Simulation summary

Calculations on SiMe3Cl adsorbed on bare diamond(100), with symmetric dimers (2×1) (molecular adsorption, coverage 0.99 nm⁻²) with RPBE-D3//r2SCAN+rVV10 (remark: the same calculation in r2SCAN+rVV10 missed its lab check; at best metastable, as a reacted form is lower in r2SCAN+rVV10) yield an adsorption energy (negative if bound) of -0.32 eV.
Calculations on the reaction Si3H8* → SiH3SiH2SiH2* + H* on Co/Si-terminated CoSi(100) precovered with 3.4 CO per nm² (1.17 nm² cell) with RPBE//rev-vdW-DF2 (remark: it may split as it lands; the top lies below the separated reactants or products) yield an activation barrier from the adsorbed reactant of -0.01 eV.
With PBEsol on HSE06 geometries, we obtain for a tantalum–lanthanum defect pair (Ta_Hf–La_Hf) in hafnium oxide in Pca2₁, no. 29 (charge -3, spin 1/2, about C1 symmetry, nucleus: O with 1 Ta at 2.05 Å, 2 Hf at 2.07 Å and 1 La at 2.57 Å, 2.05 Å from the atom with the most spin) (remark: the electron may be partly the host's own) an isotropic ¹⁷O hyperfine coupling a of 1.22 MHz, an axial ¹⁷O hyperfine coupling b (A∥ = a + 2b) of -4.31 MHz and a net spin on the atom (in its Voronoi cell) of 0.050 electrons.
Calculations on a substitutional zirconium impurity at the gallium site (Zr_Ga) in zinc-blende gallium phosphide in F-43m, no. 216 (N↑ − N↓ equivalent to 0 μB at q = +1 and 1 μB at q = 0) with HISS (remark: from an extrapolated curve; such barriers missed their lab check, and real ones can be far lower) yield a classical capture barrier from the configuration-coordinate curves (electron capture at charge +1) of 2.05 eV.
With DFT (r2SCAN), we obtain for an In atom (bonded to 6 O; 2.54 Å from the defect) at interstitial H (charge +1; as a hydroxyl; nearest metals In at 2.5 Å, In at 2.7 Å, In at 2.9 Å, In at 3.0 Å and In at 3.1 Å) in amorphous indium-gallium oxide (3:1 In:Ga) (remark: not checked against measurements; a learned potential made the glass; without the cell's charged background, about 0.2 eV higher per unit of positive charge; with the core hole its sign may differ) an initial-state In 1s binding-energy shift (relative to its element's mean in the defect-free film) of 0.80 eV and an initial-state In 1s binding-energy shift (relative to the same atom without the defect) of 0.41 eV.
With r2SCAN ΔSCF on r2SCAN+rVV10 geometries, we obtain for an O atom (in Br2HOTi; bonded to H and Ti, and to Ti of the surface) of the adsorbed product of the step O-TiBr3* + H2O → O-TiBr2(OH)* + HBr (earlier: TiBr4 binds at O-H and loses Br as HBr) on hydroxylated anatase TiO₂(001) at a terminal OH coverage of 4.7 nm⁻² (adsorbed at a surface density of 0.78 × 10¹⁴ per cm²) (remark: not checked against measurements; the real surface's full reconstruction is left out; the product may have lower forms) a core-level O 1s binding-energy shift (relative to O bonded to 2 H in gaseous H2O) of -2.61 eV, an initial-state part of the O 1s shift (relative to O bonded to 2 H in gaseous H2O) of 1.04 eV and a final-state (screening) part of the O 1s shift (relative to O bonded to 2 H in gaseous H2O) of -3.65 eV.
With ωB97M-V/SMD//B3LYP-D4, we obtain for the aqueous cleavage of the Zn-O bond of Zn(OH)(H2O)2-OSn(OH)3 (a cluster model of an oxide of In, Ga, Zn or Sn, such as IGZO or ITO) by HF (3 further explicit waters, etchant at 1 mol/L, a path on which the metal first binds the new group) (remark: this method missed its lab check; the metal has fewer neighbors than in many solids, so may react far more easily than its film; the metal may hold too few waters; ωB97M-V's barriers on metals are below measured ones; forms with a further bridge, which can be much lower, were left out) a Gibbs energy barrier at 25 °C (largest rise from the reactants or any minimum reached first) of 41.9 kJ/mol and a log10 of the Eyring rate per bond in s⁻¹ (25 °C, 1 mol/L of etchant) of 5.4.
With DD-PBE0 on HSE06 geometries, we obtain for a vacancy–nitrogen defect pair (V_B–N_B) in h-boron nitride in P6₃/mmc, no. 194 (at the measured lattice, charge +1, spin 1, about C2v symmetry, nucleus: B with 3 N at 1.43 to 1.47 Å, 2.51 Å from the atom with the most spin, mean of 2 alike) an isotropic ¹¹B hyperfine coupling a of -1.29 MHz, an axial ¹¹B hyperfine coupling b (A∥ = a + 2b) of -0.53 MHz, a quadrupole coupling eQVzz/h of ¹¹B of 3.55 MHz and a net spin on the atom (in its Voronoi cell) of 0.019 electrons.
With binary-encounter-Bethe (BEB) theory on G0W0 levels//ωB97X-D3(BJ), we obtain for gaseous RhF (name: rhodium monofluoride) (remark: not checked against measurements) an electron-impact ionization rate coefficient (Maxwellian electrons, kT = 2 eV) of 3.6e-16 m³/s, an electron-impact ionization rate coefficient (Maxwellian electrons, kT = 3 eV) of 2.5e-15 m³/s, an electron-impact ionization rate coefficient (Maxwellian electrons, kT = 5 eV) of 1.4e-14 m³/s and an electron-impact ionization rate coefficient (Maxwellian electrons, kT = 10 eV) of 6.3e-14 m³/s.
With rev-vdW-DF2//r2SCAN+rVV10, we obtain for the reaction As (adatom) + Sb (top layer) → As (top layer) + Sb (adatom) (incorporation of an adatom) on bare GaSb(110) surface (in-plane supercell area 1.58 nm²) (remark: not checked against measurements; includes a rearrangement of the surface) an incorporation energy (negative if favourable) of -0.25 eV.
Calculations on an N atom (in C6H18HfN3; bonded to 2 C and Hf; accepting an H bond from N; one of 3 alike) of the adsorbed product of the step N-H* + HfCp(NMe2)3 → N-Hf(NMe2)3* + CpH on (0001)-oriented β-Si₃N₄ with surface concentrations of 6.0 × 10¹⁴ NH₂/cm² and 6.0 × 10¹⁴ NH/cm² (adsorbed at a surface density of 0.67 × 10¹⁴ per cm²) with r2SCAN ΔSCF on r2SCAN+rVV10 geometries (remark: not checked against measurements; the product may have lower forms) yield a core-level N 1s binding-energy shift (relative to N bonded to 2 C and Hf in gaseous HfCp(NMe2)3, a mean over 3 such atoms) of -1.54 eV, an initial-state part of the N 1s shift (relative to N bonded to 2 C and Hf in gaseous HfCp(NMe2)3, a mean over 3 such atoms) of -0.78 eV and a final-state (screening) part of the N 1s shift (relative to N bonded to 2 C and Hf in gaseous HfCp(NMe2)3, a mean over 3 such atoms) of -0.76 eV.
Calculations on vacancy-assisted antimony migration in nickel monoaluminide in Pm-3m, no. 221 (Al-site substitutional–vacancy pair, vacancy also on the Al site) with RPBE on r2SCAN geometries (remark: not checked against measurements; an upper bound; activation energies built on it missed their lab check) yield a migration barrier (in all three dimensions) of 2.01 eV and a top of the highest hop in which the guest moves (above the lowest guest-vacancy pair) of 1.41 eV.
Calculations on a C atom (bonded to O and 2 C) of intact adsorbed acetylacetone (enol) on clean (10-10) surface of GaN (adsorbed at a surface density of 1.01 × 10¹⁴ per cm²) with HSE06 ΔSCF on r2SCAN+rVV10 geometries (remark: not checked against measurements; at best metastable, as a reacted form is lower; less sure, as electrons probably drifted into a level that the hole pulls down) yield a core-level C 1s binding-energy shift (relative to C bonded to O and 2 C in gaseous Hacac, 1.25, 1.43 and 1.50 Å from its heavy neighbours) of -0.96 eV.
Calculations on F on O's site next to Sr on Zr's site in monoclinic ZrO2 in P21/c (charge -1, on the O site with 3 Zr at 2.05 to 2.16 Å, atom: Sr with 6 O at 2.28 to 2.45 Å and 1 F at 2.31 Å, part of the defect) with HSE06 ΔSCF on r2SCAN geometries (remark: such values missed their lab check, which had only other elements) yield a core-level Sr 3d binding-energy shift (relative to Sr on Zr's site at charge -2) of 0.48 eV.
Calculations on C_i near the SiO₂/4H-SiC(11-20) interface (in amorphous SiO₂, 4.6 Å from interface 2, coordinated by 1 O and 1 Si in charge state +2 and by 1 O and 2 Si in charge state -2) with hybrid DFT (HSE06) (remark: one site in one model; this method missed its lab check) yield an isotropic C-13 hyperfine coupling of the atom with the most spin (charge state -1) of 66.6 MHz.
With DFT (r2SCAN), we obtain for vacancy-assisted antimony migration in molybdenum disilicide in I4/mmm, no. 139 (Si-site species + V_Si pair, chemical-potential range cut off by elemental precipitation or spontaneous vacancies, stability against other compounds not imposed) (remark: this method missed its lab check; may not be converged with the cell's size; diffusion in real samples may be far faster) an activation energy of diffusion with equilibrium vacancies (Mo-rich) of 1.65 eV and an activation energy of diffusion with equilibrium vacancies (Si-rich) of 2.35 eV.
Calculations on an O atom (bonded to 1 Ga and 2 Zn; 2.17 Å from the defect) at an O vacancy holding one H (charge +1; as H on metal; the missing O was bonded to 2 Ga and 1 Zn; nearest metals Ga at 2.1 Å, Zn at 2.4 Å, Ga at 2.5 Å, Ga at 2.6 Å and Zn at 3.2 Å) in amorphous Ga-Zn oxide (Ga:Zn = 2:1) with LAK on r2SCAN geometries (remark: such values missed their lab check; a learned potential made the glass) yield a quadrupole coupling C_Q of ¹⁷O of 5.82 MHz.
Calculations on a nitrogen–gallium defect pair (N_O–Ga_Hf) in ordered Hf₀.₅Zr₀.₅O₂ in Pc, no. 7 (polar orthorhombic phase, Hf and Zr in alternate (001) planes, charge +3, spin 1/2, on the O site with 1 Hf and 2 Zr at a mean 2.11 Å, about C1 symmetry, nucleus: Hf with 7 O at 2.09 to 2.27 Å, 2.98 Å from the atom with the most spin) with hybrid DFT (HSE06) yield a net spin on the atom (in its Voronoi cell) of 0.006 electrons, a net p spin on the atom (in its PAW sphere) of 0.001 electrons and a net d spin on the atom (in its PAW sphere) of 0.005 electrons.
With r2SCAN + harmonic transition-state theory, we obtain for an O vacancy defect near the interface of an amorphous SiO₂ film with a β-Ga₂O₃(-201) substrate (1.7 Å into the β-Ga2O3 from interface 1, total charge +2, reaction: H in the O vacancy + H on a nearby anion → the vacancy + H2) (remark: one path at one site in one model; only H's modes are counted; no tunnelling; not checked against measurements) a kinetic isotope effect on the reverse rate, hydrogen over deuterium (at 125 °C) of 2.2 and a kinetic isotope effect on the reverse rate, hydrogen over deuterium (at 400 °C) of 2.0.
With ωB97M-V//r2SCAN+rVV10, we obtain for the reaction Ni* + 2 F* + 2 Hhfac(g) → Ni vacancy + Ni(hfac)2(g) + 2 HF(g) at a top Ni atom (originally bonded to 5 F) on NiF₂(110) facet (1.20 nm² slab cell) (remark: r2SCAN+rVV10 missed its lab check on which materials etch; a structure isn't fully relaxed; another spin state is close in energy) an overall reaction energy per atom removed of 3.90 eV.
With HISS, we obtain for a carbon-site vacancy next to a substitutional vanadium impurity at the silicon site in 4H-silicon carbide in P6₃mc, no. 186 (h site of C, k site of Si, net magnetization 1 μB in the +2 charge state and 2 μB in the +1 charge state, +1 charge state in a metastable structure) a mass-weighted displacement ΔQ between the charge states (+2/+1) of 0.98 amu^½ Å and a largest displacement of an atom between the charge states (+2/+1) of 0.10 Å.
Calculations on CH₃CH₂I(ads) → CH₂CH₂I(ads) + H(ads) on Rh(111) at a F precoverage of 9.9 nm⁻² (slab cell with a surface area of 1.01 nm²) with optB88-vdW//rev-vdW-DF2 (remark: the same calculation in rev-vdW-DF2 missed its lab check on clean surfaces' barriers; the barrier may be too high, as the path starts above the reactants' lowest state; any barrier to entering the layer is left out) yield an energy of the transition state relative to the gas-phase reactant of -0.68 eV.
Calculations on the elementary step MoCl₅* → MoCl₄* + Cl* on NH-covered Mo(321) with 10.8 preadsorbed NH per nm² (slab cell with a surface area of 1.11 nm²) with RPBE//rev-vdW-DF2 (remark: the saddle has no imaginary mode on a rigid slab; the layer rearranges into a higher form than its reference, and a lower one may exist; the clean surface's value is doubtful) yield an energy of the transition state less that on the clean surface, both relative to the gas of 3.89 eV.
With PBE0-D3(BJ)//ωB97X-D3(BJ), we obtain for the gas-phase abstraction Rh(EtCp)(CO)2 + CH3 → Rh(cyclo[C(CH2CH2)CHCHCHCH])(CO)2 + CH4 (remark: the same calculation in ωB97M-V missed its lab check on activation energies) an activation enthalpy at 298 K (from separated reactants, doublet path) of 39.0 kJ/mol.